Formula; Theory; Remark; Result
rock-salt NaI(100) covered by cubic CdSe(110); r²SCAN+rVV10 with HSE06 band edges; -; "band offset VBM(CdSe) − VBM(NaI) 0.53 eV; band offset CBM(CdSe) − CBM(NaI) -2.55 eV"
P6/mmm YSi2(11-20) on P63mc CdS(10-10); r²SCAN+rVV10; this method failed a lab check: work of separation; work per unit area to separate the interface into two free surfaces 0.88 J/m²
cubic BaZrO₃(100)/cubic RuAl(100) interface; r²SCAN+rVV10; "it rests on a soft mode; this method missed its lab check"; out-of-plane static dielectric constant of the film 49.0
orthorhombic As₂SO₆(001) covered by trigonal Te(101̄0); r²SCAN+rVV10 with HSE06 band edges; -; "band offset VBM(Te) − VBM(As₂SO₆) 3.18 eV; band offset CBM(Te) − CBM(As₂SO₆) -2.13 eV"